{"compound": "V2Ti2O7", "space_group": "C2/m", "system": "(010) surface, 8.6 Å film", "method": "r²SCAN+D3(BJ)-ATM", "net magnetization [Bohr magnetons per atom]": 0.4}
{"compound": "CdGa6N2P5", "space_group": "Imm2, No. 44", "system": "close pair", "method": "r2SCAN meta-GGA", "remark": "doubtful", "cell spin magnetic moment [Bohr magnetons]": 0.000, "pair interaction energy E_int (negative values indicate attraction) [eV]": -0.626}
{"compound": "Hf3ZrTi2N6", "space_group": "P1, No. 1", "method": "HSE06 hybrid DFT", "N(E) within ~0.4 eV of EF [states/eV per atom]": 0.297}
{"compound": "ordered CdS0.6Te0.4", "space_group": "R3m, No. 160", "method": "HISS", "computed electronic band gap [eV]": 1.0, "expt.": "CdS0.6Te0.4 (alloy): optical gap 1.54 eV (film, direct allowed transition, Tauc plot)"}